[PBEsol ΔSCF on r2SCAN+rVV10 geometries] (2×2) phase of fcc-site O on Ir(111) at 1/4 ML coverage, Co atom (in C3CoNO4; bonded to N, 2 C and O, and to Ir of the surface) of reacted Co(CO)3(NO) (split into C2CoNO3 (on Ir) and CO (on Ir and O)), surface concentration Γ = 0.98 nm⁻² (remark: not checked against measurements; other products may be lower; less sure for a transition metal in a compound): ΔBE(Co 2p3/2) vs. Co bonded to N and 3 C in Co(CO)₃(NO)(g) (adsorbate-free surface work function added) = -3.00 eV
[r2SCAN ΔSCF on r2SCAN+rVV10 geometries] clean Co(0001) surface, surface Co atom (bonded to 9 Co, and to O and C of the adsorbate; level with the adsorbate-free surface's top heavy atom; one of 2 alike) beside the adsorbed product of the step Mo(CO)6 → Mo(CO)5* + CO*, surface concentration Γ = 1.19 nm⁻² (remark: its lab check passed, but had no case like this; the product may have lower forms; about the mean of a spin-split line): binding energy offset of the cobalt 2p3/2 photoemission peak from the substrate's own peak = -0.04 eV, initial-state term of ΔE_B(Co 2p3/2) relative to the substrate line = -0.11 eV, ΔBE_final(Co 2p3/2) vs. substrate peak = 0.07 eV
[PBEsol ΔSCF on r2SCAN+rVV10 geometries] clean TiN(100), Co atom (in C11H10Co2O5; bonded to 5 C and Co, and to Ti of the surface) of the adsorbed product of the step CCTBA → CO* + C11H10Co2O5* (CCTBA dissociates at its Co-C bond), surface concentration Γ = 0.86 nm⁻² (remark: not checked against measurements; the product may have lower forms; less sure for a transition metal in a compound): core-level Co 2p3/2 binding-energy shift (relative to Co bonded to 5 C and Co in gaseous CCTBA, after adding the adsorbate-free surface's work function) = -3.96 eV
[r2SCAN ΔSCF on r2SCAN+rVV10 geometries] bare CoSi2(111), ending in a Si-Co-Si trilayer, surface Co atom (bonded to 7 Si, and to Mo of the adsorbate; 0.8 Å below the adsorbate-free surface's top heavy atom) beside intact adsorbed MoOCl4, coverage 0.91 per nm² (remark: its lab check passed, but had no case like this; partly dissociated, with a bond stretched by over 18%; at best metastable, as a reacted form is lower): binding energy offset of the cobalt 2p3/2 photoemission peak from the substrate's own peak = -0.13 eV, initial-state term of ΔE_B(Co 2p3/2) relative to the substrate line = -0.09 eV, ΔBE_final(Co 2p3/2) vs. substrate peak = -0.04 eV
[PBEsol ΔSCF on r2SCAN+rVV10 geometries] clean monoclinic ZrO₂(1̄11) surface, Co atom (in C12H10Co2O6; bonded to 6 C and Co) of reacted dicobalt hexacarbonyl tert-butylacetylene (rearranged), surface concentration Γ = 0.75 nm⁻² (remark: not checked against measurements; other products may be lower; less sure for a transition metal in a compound): core-level Co 2p3/2 binding-energy shift (relative to Co bonded to 5 C and Co in gaseous CCTBA) = -0.45 eV